{"formula": "tetragonal IrRuSi4", "sg": "P4/mmm", "xc": "PBE", "density of states within about 0.4 eV of the Fermi energy [states/eV per atom]": 0.538}
{"formula": "Ge3SiO8", "sg": "P2/m", "case": "Al substituting for Ge (site 2 of 2), 8.33% Al", "xc": "PBE", "calculated widest band gap in the vicinity of the Fermi level [eV]": 2.162, "calculated electronic gap between occupied and empty levels [eV]": 0.000}
{"formula": "monoclinic Cl8HfTi", "sg": "P2", "xc": "r2SCAN+rVV10", "Hill shear modulus [GPa]": 8.61, "E_VRH [GPa]": 21.55, "frequency of the highest optical mode at Γ in the computed cell [1/cm]": 449.6}
{"formula": "rhombohedral As2B5N3", "sg": "R3m", "case": "neutral nitrogen vacancy (V_N) (site 3 of 3), 40-atom cell", "xc": "PBE", "density of states within about 0.4 eV of the Fermi energy [states/eV per atom]": 0.055}
{"formula": "orthorhombic Fe2PdPt", "sg": "Pmmm", "xc": "PBEsol", "enthalpy of formation [eV per atom]": -0.12}
{"formula": "cubic HoS (holmium monosulfide)", "sg": "Fm-3m", "xc": "HSE06", "magnetic moment [μB/atom]": 1.98}
{"formula": "trigonal SeTeW", "sg": "P-3m1", "case": "nanosheet, 4 layers", "xc": "rev-vdW-DF2", "calculated E_g (direct) [eV]": 0.834}
{"formula": "BaSr2PbO", "sg": "P4/mmm", "xc": "PBE+D3(BJ)", "frequency of the highest optical mode at Γ in the computed cell [1/cm]": 253.1, "mixing enthalpy with respect to Pm-3m Ba3PbO and Pm-3m Sr3PbO [meV atom⁻¹]": 21.96}
{"formula": "cubic GaMgRuZr(1 1 0) surface", "sg": "F-43m", "case": "9.1 Å film", "xc": "PBE", "density of states within about 0.2 eV of the Fermi energy [states/eV per atom]": 0.673}
{"formula": "Pt2Mo-type Ni2V(0 0 1) surface", "sg": "Immm", "case": "7.5 Å film", "xc": "r2SCAN", "density of states within about 0.2 eV of the Fermi energy [states/eV per atom]": 1.370}
{"formula": "AlB2-type YB2", "sg": "P6/mmm", "case": "Zr substituting for Y, 1 in 8", "xc": "LAK", "remark": "doubtful: it includes the strain energy of another functional's geometry", "substitution energy E_sub [eV]": -1.09}
{"formula": "rhombohedral S7Sn4Te", "sg": "R3m", "xc": "PBE", "calculated widest band gap in the vicinity of the Fermi level [eV]": 0.310, "calculated electronic gap between occupied and empty levels [eV]": 0.310}